First-principles data

Q: What does PBEsol give for MnVAs₂ (P-3m1, no. 164) (on the lattice of MnVSb2)?
A: The density of states within about 0.2 eV of the Fermi level is 1.003 states/eV per atom, the mean Fermi velocity is 2.352 10⁵ m/s, the spin polarisation near the Fermi level is 53.24 % and the largest spin moment on one atom is 3.581 μB.

Q: What does PBEsol give for Fe₂Co₄TlGa (R-3m, no. 166) (remark: doubtful)?
A: The density of states within about 0.2 eV of the Fermi level is 0.370 states/eV per atom and the spin polarisation near the Fermi level is 18.90 %.

Q: What does LAK give for Ru₃Ir (Pmm2, no. 25) (+1.5% biaxial strain in the (010) plane)?
A: The density of states within about 0.2 eV of the Fermi level is 0.797 states/eV per atom and the mean Fermi velocity is 5.896 10⁵ m/s.

Q: What does PBE give for CrW₃CN₃ (P3m1, no. 156)?
A: The density of states within about 0.2 eV of the Fermi level is 0.484 states/eV per atom.

Task: estimate the r²SCAN result for RuRhTi₂ (P4/mmm, no. 123) (on the lattice of RuRhAl2).
Answer: density of states within about 0.2 eV of the Fermi level 0.656 states/eV per atom and mean Fermi velocity 4.472 10⁵ m/s

Task: estimate the LDA (VWN) result for HfNiSi₂ (Pmn2₁, no. 31) (+1.5% biaxial strain in the (001) plane).
Answer: density of states within about 0.2 eV of the Fermi level 0.296 states/eV per atom

Q: What does r²SCAN+rVV10 give for GaBNSb (Pmm2, no. 25) (on the lattice of AlBNSb)?
A: The density of states within about 0.2 eV of the Fermi level is 0.328 states/eV per atom and the mean Fermi velocity is 6.700 10⁵ m/s.

Task: estimate the PBEsol result for W₂Co (Fmmm, no. 69) (on the lattice of Fe2Co) (remark: doubtful).
Answer: density of states within about 0.2 eV of the Fermi level 0.700 states/eV per atom

Q: What does PBE give for ordered In₀.₅Al₀.₅Bi (R-3m, no. 166) (+1.5% uniaxial strain along [0001])?
A: The density of states within about 0.2 eV of the Fermi level is 0.606 states/eV per atom and the mean Fermi velocity is 8.160 10⁵ m/s.

Q: What does r²SCAN give for δ-TiN?
A: The density of states within about 0.2 eV of the Fermi level is 0.412 states/eV per atom and the mean Fermi velocity is 7.245 10⁵ m/s.

Q: What does PBEsol give for L1₀-ordered AgAu (+2% uniaxial strain along [100])?
A: The density of states within about 0.2 eV of the Fermi level is 0.282 states/eV per atom, the mean Fermi velocity is 12.56 10⁵ m/s, the energy relative to the unstrained cell is 1.102 meV/atom and the uniaxial stress, positive in tension is 1.148 GPa.

Task: estimate the PBE result for ZrTiSiGe (Pmmm) (+1% uniaxial strain along [001]).
Answer: density of states within about 0.2 eV of the Fermi level 0.539 states/eV per atom, mean Fermi velocity 3.487 10⁵ m/s, energy relative to the unstrained cell 0.377 meV/atom and uniaxial stress, positive in tension 0.657 GPa